{"formula": "L-Mg2NF", "xc": "G0W0 from r2SCAN", "offset of the lowest direct bandgap above the fundamental bandgap in one-shot GW before excitonic corrections [eV]": 0.10}
{"formula": "NaMgBO3", "sg": "C2/c", "xc": "G0W0 from r2SCAN", "offset of the lowest direct bandgap above the fundamental bandgap in one-shot GW before excitonic corrections [eV]": 0.00}